Calculated properties

formula  symmetry  system  method  remark  result
Ti4SnC2Se  P-6m2, hexagonal  -  DFT-r2SCAN  -  lattice parameter a 3.214 Å; c-axis length 12.68 Å
Ca3Al2P4  C2/c, monoclinic  Zn dopant on an Al site, 1 in every 8 substituted  r2SCAN+rVV10  doubtful: it includes the strain energy of another functional's geometry  substitution energy 1.55 eV
Fe3Co2  P4/mmm, tetragonal  -  DFT-HSE06  -  D(E) averaged from about 0.2 eV below to about 0.2 eV above EF 0.186 states/eV per atom; spin polarization near the Fermi level 8.64 %; highest spin moment of any atom 3.266 μB
Co2TiSnO6  R3  -  MACE-MPA-0 (machine-learned potential)  -  V/N 11.3 Å³ per atom
Ti2TaMo3(1 1 0) surface  P4mm, tetragonal  6.7 Å thin film  r2SCAN+SOC  -  work function φ 4.63 eV
Hf3CoNi2Al3  P-62m  -  HISS  -  D(E) averaged from about 0.4 eV below to about 0.4 eV above EF 0.395 states/eV per atom
Ti2Pt2S3Se5  Pm, monoclinic  As dopant on a S site (site 3 of 3), 1 in every 6 substituted  OFR2  -  D(E) averaged from about 0.4 eV below to about 0.4 eV above EF 0.363 states/eV per atom
MgLa2Ge2  P4/mbm  neutral Ge vacancy, 30-atom cell, from the pure elements  DFT-HSE06  doubtful: it includes the strain energy of another functional's geometry  defect formation energy 2.46 eV
Pd4Te  Fdd2  -  DFT-r2SCAN  -  computed band gap 0.00 eV
L12 Fe3Pt(3 1 1) surface  Pm-3m, cubic  5.5 Å thin film  DFT-PBEsol  -  E_surf 2.60 J m⁻²
Al2TaNbO8  P2, monoclinic  -  HSE06+BSE  -  exciton binding energy (lowest direct state) 1.050 eV; EX (lowest bright state) 4.333 eV; photon energy at which the absorption coefficient reaches 10 μm⁻¹ 4.219 eV; spectral reflectance at 589 nm 13.85 %; index of refraction n for 589 nm light 2.185
Cs2BiF6  P-3m1  (10-10) surface, 22.4 Å film  vdW-DF3-opt1  doubtful: the average over energy may be far from the value at the Fermi level itself, and can even change the other way  D(E) averaged from about 0.2 eV below to about 0.2 eV above EF 0.562 states/eV per atom